Computed values

We ran DFT-HSE06 on K₂MgGeSe₃S in Cm, monoclinic and found that its computed Eg is 3.14 eV.
We ran DFT-HSE06 on Ta₂Ni₄Al₃Ga₃ in I4/mmm, tetragonal and found that its average DOS within approximately ±0.4 eV of the Fermi level is 0.287 states/eV per atom.
When Hf2SSe2Te in P3m1 (+0.75% uniaxial strain along [11-20]) is calculated with rVV10, the volume per atom is 26.4 Å³/atom.
When LaGaAsF in P4/nmm, tetragonal is calculated with DFT-PBEsol, the lowest zone-center optical phonon frequency (negative if imaginary) is -74.75 cm⁻¹.
We ran PET-OMat-S (machine-learned potential) on AlIn3P3Sb in Pm and found that its ΔHf is -0.24 eV atom⁻¹.
We ran DFT-PBEsol on AlB₃P₂Sb₂ in Cmm2, orthorhombic (at 12 GPa) and found that its volume per atom is 15.2 Å³/atom.
When MgCdSeTe in Cc is calculated with TASK, the CBM effective mass is 0.23 m0.
When TiCuAl₂ in P4/mmm, tetragonal is calculated with PBEsol+DMFT, the largest persistent d-electron local moment in the paramagnet is 0.158 μ_B, the largest instantaneous d-shell magnetic moment is 1.675 μ_B and the quasi-particle mass in units of the bare band mass is 1.144.
We ran DFT-r2SCAN on Ni₃Al₂Si in P4/mmm, tetragonal and found that its density is 6.254 g/cm³, its mean NN distance is 2.424 Å, its lattice constant a is 2.840 Å, its unit cell dimension c is 8.496 Å and its average distance from the Ni site to its first coordination shell is 2.578 Å.
We ran optB88-vdW on Pd3Zn in I4/mmm and found that its average DOS within approximately ±0.2 eV of the Fermi level is 0.800 states/eV per atom and its mean Fermi speed is 2.676 10⁵ m/s.
We ran DFT-r2SCAN on Ga4As2BiP in I-4 (+0.8% biaxial strain in the (110) plane) and found that its strain energy is 1.384 meV/atom and its average in-plane stress (tensile positive) is 1.138 GPa.
We ran PET-OMAD-S+D3(BJ) (machine-learned potential) on GaAl₂P₂Sb in Imm2, orthorhombic and found that its bulk elastic modulus is 73 GPa.
When K₂Li₃I₅ in C2/m, monoclinic (+5.4% shear strain between [001] and [010]) is calculated with DFT-HSE06, the mean NN distance is 2.930 Å, the shortest bond length from Li to its first coordination sphere is 2.732 Å and the longest center-to-vertex distance in the Li coordination polyhedron is 3.179 Å.
When Li₂TiN₂ in P3̄m1, trigonal (+2.4% uniaxial strain along [1-100]) is calculated with r²SCAN+D3(BJ)-ATM, the lowest zone-center optical phonon frequency (negative if imaginary) is 24.70 cm⁻¹, the direction-averaged optical dielectric constant is 8.876 and the direction-averaged n(0) is 2.979.
We ran optB86b-vdW on L12 Mn3Ge in Pm-3m (+1% biaxial strain in the (001) plane) and found that its net magnetization is 1.27 μB per atom. When unstrained Mn3Ge (D0_22, I4/mmm) is measured, the saturation moment per atom is 0.23 μB (298 K, composition Mn3.4Ge).
We ran DFT-PBEsol on TaNb₃ in Cmcm, orthorhombic (remark: without LO-TO splitting) and found that its top zone-centre optical mode is 216 cm⁻¹.
When In₄Al₄NAs₇ in R3m, rhombohedral (at 1 GPa) is calculated with HISS, the computed minimum direct band gap is 0.356 eV.
When AgAuSn₈ in C222, orthorhombic (+2% biaxial strain in the (100) plane) is calculated with DFT-HSE06, the computed Eg is 0.00 eV.
When Ti₃TaCN₃ in P4/mmm, tetragonal is calculated with DFT-PBEsol, the lowest zone-center optical phonon frequency (negative if imaginary) is 193.7 cm⁻¹.
When CaTe in F-43m (at 1.5 GPa) is calculated with QSGW, the computed minimum direct band gap is 5.266 eV.
We ran MACE-MPA-0 (machine-learned potential) on CaScCu2Ga2 in P-3m1 and found that its volume per atom is 19.0 Å³/atom.
We ran PBE0 on InAl5N4As2 in R3 (+1.6% biaxial strain in the (0001) plane) and found that its computed Eg is 2.21 eV.
When AsSbSeTe2 in C2/m is calculated with r²SCAN+D3(BJ), the CBM effective mass is 0.10 m0.
We ran PET-OMat-S (machine-learned potential) on calcium tellurate in P2/c, monoclinic and found that its bulk elastic modulus is 96 GPa.